Computed values

tetragonal Pb3O4, holes in the valence band by HSE06 + spin-orbit coupling => S at carrier concentration 1e+18 cm⁻³ and T = 600 K 724 μV/K, S at carrier concentration 1e+19 cm⁻³ and T = 600 K 526 μV/K, S at carrier concentration 1e+20 cm⁻³ and T = 600 K 328 μV/K, S at carrier concentration 1e+21 cm⁻³ and T = 600 K 137 μV/K
In3AsTeSe2 in Cm by HSE06 + spin-orbit coupling => intrinsic conductivity per unit relaxation time (σ/τ) along the best-conducting principal axis at T = 600 K 0.00014 ×10¹⁸ per Ω m s, intrinsic conductivity per unit relaxation time (σ/τ) along the best-conducting principal axis at T = 900 K 0.0088 ×10¹⁸ per Ω m s, second-highest principal conductivity over scattering time at 600 K without doping 8.8e-05 ×10¹⁸ per Ω m s, second-highest principal conductivity over scattering time at 900 K without doping 0.0058 ×10¹⁸ per Ω m s, smallest principal value of intrinsic σ/τ at 600 K 6.6e-05 ×10¹⁸ per Ω m s, smallest principal value of intrinsic σ/τ at 900 K 0.0044 ×10¹⁸ per Ω m s
LiB6C in Amm2 by DFT-r2SCAN => largest ωLO among the polar modes 1501 cm⁻¹
Ta4Ir5Sb5 in I-4, n-type carriers by r2SCAN + spin-orbit coupling (remark: The undoped crystal's own electrons and holes change the coefficient by 10 μV/K or more up to 10¹⁸ per cm³ at 900 K, and the second set's often at heavier doping and lower temperature too. Those values hang on the gap, and on giving electrons and holes the same relaxation time. HSE06 gives these bands a gap of 1.53 eV) => maximum PF/τ at 300 K 8.4 ×10¹⁰ W/(m K² s), maximum PF/τ at 600 K 19 ×10¹⁰ W/(m K² s), maximum PF/τ at 900 K 25 ×10¹⁰ W/(m K² s)
Li2MgGeO4 in Pmn21, evaluated at temperature T = 300 K by DFT-r2SCAN => median mean free path Λ of thermal energy carriers 53 nm, median vg (heat carriers) 3.4 km s⁻¹, median relaxation time τ of the heat carriers 15 ps
Ba2AuTe2F2 in P-4m2 by r2SCAN+rVV10 => average self-force constant of Ba 78 N/m, average self-force constant of Au 80 N/m, average self-force constant of Te 87 N/m, average self-force constant of F 50 N/m
MgZr4O9 in C2/m, n-type carriers by HSE06 + spin-orbit coupling => S at carrier concentration 1e+18 cm⁻³ and T = 900 K -697 μV/K, S at carrier concentration 1e+19 cm⁻³ and T = 900 K -499 μV/K, S at carrier concentration 1e+20 cm⁻³ and T = 900 K -300 μV/K, S at carrier concentration 1e+21 cm⁻³ and T = 900 K -99 μV/K
AgAl3As2Se2 in P-4m2 by r2SCAN + spin-orbit coupling => intrinsic σ/τ along the a axis at 900 K 0.00040 ×10¹⁸ per Ω m s, c-axis electrical conductivity per relaxation time σ/τ of the undoped material at 900 K 0.00018 ×10¹⁸ per Ω m s
SrCaZnAs2 in Cmc21 by r2SCAN+rVV10 => average phonon frequency of the Sr atoms 109 cm⁻¹, average phonon frequency of the Ca atoms 193 cm⁻¹, average phonon frequency of the Zn atoms 132 cm⁻¹, average phonon frequency of the As atoms 148 cm⁻¹
TiNb3O6 in R-3 by HSE06 + spin-orbit coupling => thermopower S (undoped, T = 900 K) 183 μV/K
SrSnS3 in Pnma, evaluated at temperature T = 600 K by DFT-r2SCAN => median mean free path Λ of thermal energy carriers 9.4 nm, median vg (heat carriers) 2.3 km s⁻¹, median relaxation time τ of the heat carriers 3.9 ps
AgCuIn2S4 in I-42m by DFT-r2SCAN => stiffness coefficient c11 85.1 GPa, stiffness coefficient c12 62.4 GPa, stiffness coefficient c13 58.1 GPa, stiffness coefficient c33 80.8 GPa, stiffness coefficient c44 29.0 GPa, stiffness coefficient c66 32.5 GPa